Simulation summary

Calculations on an O atom (bonded to 1 In and 2 Zn; to 2 In and 2 Zn without the defect; 3.61 Å from the defect) at an O vacancy holding two H (charge 0; as two H on metals; the missing O was bonded to 2 In and 1 Ga; nearest metals Ga at 1.7 Å, In at 2.0 Å, In at 2.4 Å, Ga at 3.3 Å and Zn at 3.8 Å) in amorphous InGaZnO4 of low density (4.75 g/cm³) with HSE06 on r2SCAN geometries (remark: such values missed their lab check; a learned potential made the glass) yield an electric quadrupole coupling constant C_Q of the O-17 nucleus of 4.83 MHz.